DFT results

At the r²SCAN level, Sc on the Cu site (site 1 of 2) in famatinite-type Cu3AsSe4 (sublattice concentration 1/12) shows an a of 5.639 angstrom, a cell length c of 11.14 angstrom, an average nearest-neighbor distance at the 4-coordinate dopant site of 2.580 angstrom and a change in average atomic volume of 3.427 %.